First-principles data

With HSE06, we obtain for the Hᵢ–Ta_Hf center in ordered Hf₀.₅Zr₀.₅O₂ (Pc) (polar orthorhombic phase, Hf and Zr in alternate (001) planes, charge +1, spin 1/2, about C1 symmetry, nucleus: Ta with 7 O at 2.01 to 2.31 Å, part of the defect and with the most spin) (remark: transition-metal guests' couplings missed their lab check; this charge is never the stable one; the orbital term is left out, and may be large; the isotropic part lacks core polarization; in a test radical the isotropic part was over 25% off the all-electron value) an axial ¹⁸¹Ta hyperfine coupling b (A∥ = a + 2b) of -72.8 MHz.